DFT results

compound; symmetry; method; remark; result
MgSiP₂; Pna2₁; a search for surface states (r2SCAN); may differ on a face or cut of like energy; "calculated intrusion of empty surface bands into the bulk gap 0.31 eV; calculated extent of occupied surface states into the band gap 0.00 eV; calculated part of the energy gap E_g taken up by surface states 0.31 eV"
Zn₂Be₄SeS₅; P1; a search for surface states (r2SCAN+rVV10); may differ on a face or cut of like energy; "calculated intrusion of empty surface bands into the bulk gap 0.12 eV; calculated extent of occupied surface states into the band gap 0.00 eV; calculated part of the energy gap E_g taken up by surface states 0.12 eV"
corundum-type In2O3; R-3c; a search for surface states (r2SCAN); may differ on a face or cut of like energy; "calculated intrusion of empty surface bands into the bulk gap 0.00 eV; calculated extent of occupied surface states into the band gap 0.36 eV; calculated part of the energy gap E_g taken up by surface states 0.36 eV"
TlInS₂; R-3m; a search for surface states (r2SCAN); -; "calculated intrusion of empty surface bands into the bulk gap 0.00 eV; calculated extent of occupied surface states into the band gap 0.00 eV; calculated part of the energy gap E_g taken up by surface states 0.00 eV"
Cu₃Ga₃Si₅P₈S₄; P1; a search for surface states (r2SCAN); "may differ on a face or cut of like energy; a learned potential puts a cut that couldn't be used 0.08 J/m² lower"; "calculated intrusion of empty surface bands into the bulk gap 0.96 eV; calculated extent of occupied surface states into the band gap 0.42 eV; calculated part of the energy gap E_g taken up by surface states 1.38 eV"
Mg2Be6Te3Se5; P1; a search for surface states (r2SCAN+rVV10); may differ on a face or cut of like energy; "calculated intrusion of empty surface bands into the bulk gap 0.21 eV; calculated part of the energy gap E_g taken up by surface states 0.21 eV"
Ag2BeSiSe2S2; C2; a search for surface states (r2SCAN+rVV10); a learned potential puts a cut that couldn't be used 0.13 J/m² lower; "calculated intrusion of empty surface bands into the bulk gap 0.10 eV; calculated extent of occupied surface states into the band gap 0.04 eV; calculated part of the energy gap E_g taken up by surface states 0.15 eV"
Nd₃AsSe₃; P2₁3; a search for surface states (r2SCAN+rVV10); "may differ on a face or cut of like energy; 4f levels left out"; "calculated intrusion of empty surface bands into the bulk gap 0.00 eV; calculated extent of occupied surface states into the band gap 0.00 eV; calculated part of the energy gap E_g taken up by surface states 0.00 eV"
Ga₂Ge₂O₇; P2/m; a search for surface states (r2SCAN); may differ on a face or cut of like energy; "calculated intrusion of empty surface bands into the bulk gap 0.39 eV; calculated extent of occupied surface states into the band gap 0.88 eV; calculated part of the energy gap E_g taken up by surface states 1.27 eV"
PoO(TeO₃); Pnma; a search for surface states (r2SCAN+rVV10); may differ on a face or cut of like energy; "calculated intrusion of empty surface bands into the bulk gap 0.06 eV; calculated extent of occupied surface states into the band gap 0.00 eV; calculated part of the energy gap E_g taken up by surface states 0.06 eV"
Ag₂HgSiTe₂Se₂; C2; a search for surface states (r2SCAN+rVV10); "may differ on a face or cut of like energy; a narrow gap among heavy atoms, without spin-orbit coupling"; "calculated intrusion of empty surface bands into the bulk gap 0.00 eV; calculated extent of occupied surface states into the band gap 0.00 eV; calculated part of the energy gap E_g taken up by surface states 0.00 eV"
CuGa₃P₂Se₂; P-4m2; a search for surface states (r2SCAN); -; "calculated intrusion of empty surface bands into the bulk gap 0.00 eV; calculated extent of occupied surface states into the band gap 0.00 eV; calculated part of the energy gap E_g taken up by surface states 0.00 eV"
CaBePH; P4/nmm; a search for surface states (r2SCAN); -; "calculated intrusion of empty surface bands into the bulk gap 0.00 eV; calculated extent of occupied surface states into the band gap 0.11 eV; calculated part of the energy gap E_g taken up by surface states 0.11 eV"
CaSiAs₂; I-42d; a search for surface states (r2SCAN); -; "calculated intrusion of empty surface bands into the bulk gap 0.43 eV; calculated extent of occupied surface states into the band gap 0.00 eV; calculated part of the energy gap E_g taken up by surface states 0.43 eV"
CaC₂-II; C2/c; a search for surface states (r2SCAN); -; "calculated intrusion of empty surface bands into the bulk gap 0.00 eV; calculated extent of occupied surface states into the band gap 0.29 eV; calculated part of the energy gap E_g taken up by surface states 0.29 eV"
Mg₂ZnBeTe₄; Pm; a search for surface states (r2SCAN+rVV10); may differ on a face or cut of like energy; "calculated intrusion of empty surface bands into the bulk gap 0.00 eV; calculated extent of occupied surface states into the band gap 0.00 eV; calculated part of the energy gap E_g taken up by surface states 0.00 eV"